formula	symmetry	system	method	remark	result
Si-terminated Mo5Si3(110) with an adlayer of CN	-	slab area 1.01 × 10⁻¹⁴ cm² per cell	RPBE//rev-vdW-DF2	not checked against measurements; the surface itself rearranges	E_f/adsorbate (mean) at 9.9 per nm², gas references CH4, NH3 and H2 3.31 eV; E_f/adsorbate (mean) at 10.9 per nm², gas references CH4, NH3 and H2 3.48 eV
zinc-blende GaSb	F-43m	C on Ga's site, charge +1, no free-carrier scattering	PBEsol (partly with r2SCAN force constants) + T-matrix and Boltzmann transport	the same calculation in r2SCAN missed its lab check on dopants that give free carriers; the defect's scattering is probably a little low; the host's gap nearly or wholly closes in this functional; sensitive to a small gap between the defect's levels	concentration of defects at which the phonon thermal conductivity at 300 K falls by 10% 1.8e+19 cm⁻³; concentration of defects at which the phonon thermal conductivity at 300 K falls by 50% 3.3e+20 cm⁻³